Computed values

We ran GGA-PBEsol on oxygen-deficient antipolar Pbca ZrO2 with cation fractions of 6.25% Al and 3.12% Ge compensated by vacancies at 1.56% of the oxygen positions (unstressed, disorder represented by a single Zr29Al2GeO63 quasirandom cell) (remark: not checked against measurements; the polar phase is strongly distorted) and found that its energy above the polar orthorhombic phase (Pca2_1) is 19.7 meV per formula unit.
We ran HSE06 on r2SCAN+rVV10 geometries on Pbcn-phase HfO2 with Al and Ta substituting 3.12% and 3.12% of the cations, respectively (unstressed, disorder represented by a single Hf30AlTaO64 quasirandom cell) (remark: not checked against measurements) and found that its energy above the polar orthorhombic phase (Pca2_1) is -25.0 meV per formula unit.
We ran r²SCAN on the tetragonal P42/nmc phase of Hf0.75Zr0.25O2 with 3.12% of the O sublattice left vacant without charge compensation (unstressed, disorder represented by a single Hf24Zr8O62 quasirandom cell) (remark: the same calculation in r2SCAN+rVV10 missed its lab check) and found that its energy above the polar orthorhombic phase (Pca2_1) is 60.4 meV per formula unit.
We ran r²SCAN on aluminum- and germanium-doped HfO2 in the nonpolar Pbcn o-phase (12.5% and 6.25% of cation sites, respectively) with a compensating oxygen deficiency of 3.12% of the O sites (unstressed, disorder represented by a single Hf26Al4Ge2O62 quasirandom cell) (remark: not checked against measurements; the polar phase is strongly distorted) and found that its energy above the polar orthorhombic phase (Pca2_1) is -26.2 meV per formula unit.
When cobalt-doped tetragonal HfO2 (space group P42/nmc) with Co on 3.12% of its cation sites and compensating vacancies on 1.56% of its O sites (unstressed, disorder represented by a single Hf31CoO63 quasirandom cell) is calculated with HSE06 on r2SCAN+rVV10 geometries (remark: the same calculation in r2SCAN+rVV10 missed its lab check), the energy above the polar orthorhombic phase (Pca2_1) is 55.8 meV per formula unit.
We ran GGA-PBEsol on baddeleyite-type (P21/c) ZrO2 with Sn substituting 6.25% of the cations and uncompensated vacancies on 1.56% of the O sites (unstressed, disorder represented by a single Zr30Sn2O63 quasirandom cell) (remark: not checked against measurements) and found that its energy above the polar orthorhombic phase (Pca2_1) is -39.6 meV per formula unit.
When HfO2 with the monoclinic P21/c structure and dual cation substitution by La (6.25%) and Ta (6.25%) (unstressed, disorder represented by a single Hf28La2Ta2O64 quasirandom cell) is calculated with GGA-PBEsol (remark: not checked against measurements), the energy above the polar orthorhombic phase (Pca2_1) is -40.7 meV per formula unit.
We ran r2SCAN+rVV10 on yttrium- and scandium-doped HfO2 in the nonpolar Pbcn o-phase (6.25% and 6.25% of cation sites, respectively) with a compensating oxygen deficiency of 3.12% of the O sites (unstressed, disorder represented by a single Hf28Y2Sc2O62 quasirandom cell) (remark: not checked against measurements) and found that its energy above the polar orthorhombic phase (Pca2_1) is 101.1 meV per formula unit.